Calculated properties

Task: estimate the DFT-HSE06 result for a vacancy on the silver sublattice in SrAgSF [P4/nmm] (remark: The perfect crystal gains by a distortion that a defect or a carrier set off in another calculation, so it is probably unstable at 0 K, and these numbers are for the undistorted form).
Answer: E(0/−1) - E_VBM 0.05 eV and E_CBM - E(0/−1) 2.27 eV

Q: What does r2SCAN with HSE06 band edges give for interstitial cobalt in B-Ta₂O₅ (remark: further charges may be stable)?
A: The number of unpaired spins in charge state +4 is 1, the number of unpaired spins in charge state +3 is 0.00, the number of unpaired spins in charge state +2 is 3 and the number of unpaired spins in charge state +1 is 2.

Q: What does DFT-HSE06 give for a defect pair of a carbon substitutional and interstitial cobalt in Si?
A: The binding energy (Fermi level at the valence band maximum, energy cost of separating the pair) is -0.22 eV, the binding energy (Fermi level in the middle of the gap, energy cost of separating the pair) is -0.18 eV, the binding energy (Fermi level at the conduction band minimum, energy cost of separating the pair) is 0.34 eV and the binding energy (neutral pair from neutral constituents, energy cost of separating the pair) is 0.34 eV.

Q: What does DFT-r2SCAN give for the (112) face of SrAu₂Al₂ [P4/nmm] (AuAl-terminated, with Sr₂Au₂Al₂ beneath)?
A: The surface energy γ is 0.92 J m-2.

Task: estimate the r2SCAN with HSE06 band edges result for F on S's site in ZnAl2S4 [Fd-3m] (remark: further charges may be stable).
Answer: emission FWHM at 300 K for hole capture in charge state -1 0.66 eV

Q: What does DFT-HSE06 give for a randomly substituted solid solution of Bi₂O₂.₈₃₃S₀.₁₆₇ [P2₁/c]?
A: The theoretical energy gap including spin-orbit interaction is 2.90 eV.

Task: estimate the r2SCAN with HSE06 band edges result for bismuth-site tin in Bi₂Si₃O₉ [P6₃/m].
Answer: E(+1/0) - E_VBM 1.91 eV, E_CBM - E(+1/0) 3.17 eV, E(0/−1) - E_VBM 2.35 eV and E_CBM - E(0/−1) 2.73 eV

Task: estimate the DFT-HSE06 result for Ag vacancy in AgInS2 [R-3m].
Answer: E(0/−1) - E_VBM 0.02 eV and E_CBM - E(0/−1) 0.89 eV

Q: What does DFT-r2SCAN give for a neutral vacancy on the strontium sublattice in SrCa₂LaPt [P4/mmm] (μ_Sr at the Sr-rich limit)?
A: The formation energy is 0.98 eV.

Task: estimate the r2SCAN+U result for the (001) face of CrP₃O₉ [P2₁/c] (terminated by O (out of 3 O), with CrO (out of CrO₃), O, O, P, P, half a layer of O, O, O (out of CrO₂), 2 O (out of 3 O) and P beneath).
Answer: E − E_VBM of occupied surface states 0.48 eV, bulk CBM minus lowest unoccupied surface-state energy 2.30 eV and isotropic part of the surface stress tensor (positive for tension) 0.3 N/m

Q: What does DFT-r2SCAN give for the (10-11) surface of Ba4RhO6 [R-3c] (ending in half a plane of Rh over 2 O)?
A: The isotropic part of the surface stress tensor (positive for tension) is -0.5 N/m.

Q: What does DFT-r2SCAN give for the (112) face of CuFe₂InSe₄ [I4̄2m] (CuFe₂In-terminated, with Se beneath, from the bulk band edges)?
A: The electron affinity (EA) is 4.02 eV.

Q: What does DFT-r2SCAN give for the (10-1) surface of Fe7Al12 [P-1] (ending in Al over Al, FeAl2, Al, Fe5Al2, Al, FeAl2, Al, Al, Al and FeAl3)?
A: The isotropic part of the surface stress tensor (positive for tension) is 0.3 N/m.

Task: estimate the DFT-r2SCAN result for the (101) face of scheelite-type KTcO₄ [I4₁/a] (O-terminated, with O, Tc and O beneath).
Answer: theoretical surface electronic gap 3.34 eV

Q: What does DFT-HSE06 give for the (100) face of ordered Hg₀.₅Cd₀.₅S [Pna2₁] (HgCdS₂-terminated, with HgCdS₂ beneath, from the bulk band edges)?
A: The electron affinity (EA) is 5.03 eV.

Q: What does DFT-HSE06 give for a defect pair of yttrium-site hafnium and oxygen-site nitrogen in cubic Y₂O₃ (remark: Hf_Y–N_O(+5) may not be converged)?
A: The E(+5/+3) - E_VBM is 0.99 eV and the E_CBM - E(+5/+3) is 4.66 eV.